DFT results

Crystal  System  Method  Remark  Mean number of cations bound to NH2  Mean bond length of NH2 [Å]  Mean Bader charge of NH2 [e]  Shortest distance from N to N [Å]  Shortest distance from N to O vacancy [Å]  Mean change in the bond vectors far from the dopants [Å]
free-standing Hf0.5Zr0.5O2 slab (parent phase: monoclinic P21/c, orientation: (-111), cation layers: 6)  Hf and Zr in alternate planes, with 2 H2O taken up on each face, doped with 2 N for O and 1 O vacancy per 44 Å² cell, dopants in the outermost cation layer at the face with the higher vacuum level before doping  r2SCAN+rVV10  not checked against measurements  2  2.315  -0.64  3.62  3.38  0.00